- CdZnGe2As4 [I-4]: r²SCAN+rVV10 volume 23.6 Å³ per atom
- B1 yttrium monobismuthide: r²SCAN+rVV10 formation energy -1.14 eV per atom [lab value: formation enthalpy = -44 kcal/mol (NaCl type)]
- Sr8Zr7WO24 [P-1, no. 2]: r²SCAN0 calculated band gap 2.65 eV
- Ag2CdSiTe2Se2 [C2, no. 5]: r²SCAN+rVV10 density 5.68 g/cm³, energy above competing phases 57 meV/atom, cohesive energy 3.15 eV/atom